## rocksalt CaSe
PBEsol results
cell volume per atom: 25.2 A^3/atom

## tetragonal In1 N2 Sc1 [P4/mmm], under 3 GPa
LDA results
remark: doubtful
hole conductivity effective mass (directional harmonic mean): 0.495 m_e

## tetragonal Nb1 O8 Rb3 [I-42m]
PBEsol results
Hill shear modulus: 14.60 GPa
VRH Young's modulus: 38.06 GPa
elastic modulus C11: 75.45 GPa
elastic modulus C12: 24.20 GPa
elastic modulus C13: 15.40 GPa

## rhombohedral In2 N1 Sb1 [R3m]
PBEsol results
cell volume per atom: 23.5 A^3/atom

## tetragonal Ge1 Si1 W1 [I4mm]
r2SCAN results
cell volume per atom: 14.2 A^3/atom

## trigonal Hg1 Se2 Te1 Zn2 [P3m1]
PBEsol results
Hill shear modulus: 20.66 GPa
VRH Young's modulus: 54.97 GPa
elastic modulus C11: 84.59 GPa
elastic modulus C12: 38.95 GPa
elastic modulus C13: 35.70 GPa
elastic modulus C33: 97.83 GPa

## CuAu-ordered Ga2AsSb
PET-OMAD-S (machine-learned potential) results
elastic modulus C44: 43.40 GPa
Poisson's ratio (Hill): 0.247
theoretical Vickers hardness (H_v, empirical model): 4.941 GPa
longitudinal acoustic velocity (polycrystalline average): 4.221 km/s
polycrystalline transverse sound velocity: 2.447 km/s
Debye characteristic temperature from elastic data: 274.6 K

## c-BN
PBEsol results
Poisson's ratio (Hill): 0.123
theoretical Vickers hardness (H_v, empirical model): 58.84 GPa
longitudinal acoustic velocity (polycrystalline average): 16.07 km/s
polycrystalline transverse sound velocity: 10.54 km/s
Debye characteristic temperature from elastic data: 1905 K
experimental value: Poisson's ratio 0.12 (cubic), Knoop hardness 5000 kgf/mm² (cubic, approximate), longitudinal speed of sound 16000 m/s (zinc blende, orientational average, inelastic X-ray scattering), transverse speed of sound 11200 m/s, or 11.2 km/s (zinc blende, orientational average, inelastic X-ray scattering), Debye temperature 1700 K (zincblende)